Simulation summary

6H SiC(10$\bar{1}$0) covered by cubic TiN(100)
functional: r2SCAN+rVV10
minimum atom–atom distance between film and substrate: 1.76 Å
interfacial dipole energy: -2.04 eV